First-principles data

We ran DFT-r2SCAN on PdNa2H6 in Fm-3m and found that its lattice constant a is 7.268 Å, its density is 2.741 g/cm³, its mean distance to the nearest neighbour is 1.835 Å, its shortest distance from H to its first shell of neighbours is 1.623 Å and its longest distance from H to its first shell of neighbours is 1.623 Å.

When GaInPAs in R3m (-1.5% biaxial strain parallel to (0001)) is calculated with DFT-HSE06, the lattice constant a is 4.030 Å, the lattice constant c is 40.58 Å, the density is 5.070 g/cm³, the mean distance to the nearest neighbour is 2.447 Å, the shortest distance from Ga to its first shell of neighbours is 2.363 Å and the longest distance from Ga to its first shell of neighbours is 2.466 Å.